Calculated properties

BiSrO<sub>2</sub>Cl [Cmcm]
functional: DFT-HSE06
V/N: 20.2 Å³ per atom